DFT results

- NbCo2Cu (Fm-3m, #225): DFT-LDA density of states within about 0.2 eV of the Fermi level 0.362 states/eV per atom, mean Fermi velocity 3.618 10⁵ m/s
- Ir7Cu (Fm-3m, #225), on the lattice of Pt7Cu: HSE06 hybrid DFT (remark: doubtful) density of states within about 0.2 eV of the Fermi level 0.748 states/eV per atom
- SrLaPd2As2 (P-3m1, #164): DFT-LDA density of states within about 0.2 eV of the Fermi level 0.276 states/eV per atom
- Sr2Pt3Sn (R-3m, #166): WC density of states within about 0.2 eV of the Fermi level 0.489 states/eV per atom
- Y3HfN4 (Cmmm, #65): r2SCAN meta-GGA density of states within about 0.2 eV of the Fermi level 0.136 states/eV per atom
- TiIn3 (I4/mmm, #139): rMS-RPBEl density of states within about 0.2 eV of the Fermi level 0.498 states/eV per atom, mean Fermi velocity 4.631 10⁵ m/s
- V2ZrTiN4 (Cmmm): GGA-PBEsol (remark: not the ground state; doubtful) density of states within about 0.2 eV of the Fermi level 0.668 states/eV per atom, shear modulus (Hill average) 172.2 GPa, Young's modulus (Hill average) 434.0 GPa, Poisson's ratio (Hill average) 0.260, longitudinal speed of sound in a polycrystal 9.084 km/s, transverse speed of sound in a polycrystal 5.171 km/s
- Pd3Si2 (P-3m1, #164): HSE06 hybrid DFT density of states within about 0.2 eV of the Fermi level 0.412 states/eV per atom
- Ti6Zn2C (P-62m, #189): DFT-LDA density of states within about 0.2 eV of the Fermi level 1.289 states/eV per atom
- NbRuMo2 (P4/mmm, #123): r2SCAN meta-GGA density of states within about 0.2 eV of the Fermi level 1.004 states/eV per atom, mean Fermi velocity 3.941 10⁵ m/s, Drude plasma energy (mean over directions) 5.853 eV, Drude plasma energy (in the basal plane) 5.682 eV, Drude plasma energy (along c) 6.181 eV, resistivity times mean free path, ρλ (mean over directions) 7.108 10⁻¹⁶ Ω m²
- KSrPdAg (Amm2, #38): HSE06 hybrid DFT density of states within about 0.2 eV of the Fermi level 0.249 states/eV per atom, mean Fermi velocity 4.547 10⁵ m/s
- AlLa (Pm-3m, #221), on the lattice of MgLa: BEEF-vdW density of states within about 0.2 eV of the Fermi level 0.514 states/eV per atom, mean Fermi velocity 4.396 10⁵ m/s, Drude plasma energy (mean over directions) 3.058 eV, resistivity times mean free path, ρλ (mean over directions) 28.87 10⁻¹⁶ Ω m²
- TiTa4 (R-3m, #166), -3.6% biaxial strain in the (0001) plane: r²SCAN+SOC density of states within about 0.2 eV of the Fermi level 1.462 states/eV per atom, energy relative to the unstrained cell 42.77 meV/atom, mean in-plane stress, positive in tension -10.96 GPa
- LaInC (P4/nmm, #129): GGA-PBEsol (remark: doubtful) density of states within about 0.2 eV of the Fermi level 0.540 states/eV per atom
- Zr5Si (Cmmm): GGA-PBEsol density of states within about 0.2 eV of the Fermi level 1.338 states/eV per atom, Drude plasma energy (mean over directions) 3.153 eV, resistivity times mean free path, ρλ (mean over directions) 12.20 10⁻¹⁶ Ω m²
- ordered Sn0.125Si0.375Ge0.5 (P3m1, #156): DFT-LDA density of states within about 0.2 eV of the Fermi level 0.110 states/eV per atom